Task: estimate the r²SCAN result for cubic LiRhGa2 (Fm-3m, No. 225).
Answer: volume-specific absorption cross-section σ_abs/V of a small sphere in H₂O (400–700 nm) 24 μm²/μm³ and volume-specific absorption cross-section σ_abs/V of a small sphere in H₂O (700–1350 nm) 4.0 μm²/μm³

Q: What does r²SCAN+rVV10 give for CuMnTeSe (R3m)?
A: The N(EF) including spin-orbit coupling is 0.46 per eV per atom.